First-principles data

Within PET-MAD-S 1.6 (machine-learned potential), SrSF (space group C2/m, No. 12) is found to have a shear modulus (Hill average) of 23.88 GPa, a Young's modulus (Hill average) of 60.41 GPa, a Poisson's ratio (Hill average) of 0.265, a longitudinal speed of sound in a polycrystal of 4.385 km/s, a transverse speed of sound in a polycrystal of 2.479 km/s and an elastic Debye temperature of 303.6 K. Within SevenNet-l3i5 (machine-learned potential), AlCuNiTi (space group P-6m2, No. 187) is found to have a shear modulus (Hill average) of 40.34 GPa, a Young's modulus (Hill average) of 109.9 GPa, an elastic constant C11 of 205.4 GPa, an elastic constant C12 of 119.4 GPa, an elastic constant C13 of 89.96 GPa and an elastic constant C33 of 193.8 GPa. Within GGA-PBEsol, NbAlBa2O6 (space group Fm-3m, No. 225) is found to have a shear modulus (Hill average) of 103.8 GPa, a Young's modulus (Hill average) of 259.5 GPa, an elastic constant C11 of 274.1 GPa, an elastic constant C12 of 122.8 GPa and an elastic constant C44 of 128.2 GPa. Within HSE, La2Ba2O2Se2S (space group C2/m, No. 12) is found to have a shear modulus (Hill average) of 22.97 GPa, a Young's modulus (Hill average) of 58.93 GPa, a highest zone-centre vibration of the computed cell of 531.9 cm⁻¹, an energy of mixing from Ba2La2O2S3 and Ba2La2O2Se3 in the C2/m structure of -13.69 meV/atom, a Poisson's ratio (Hill average) of 0.283 and a longitudinal speed of sound in a polycrystal of 3.797 km/s.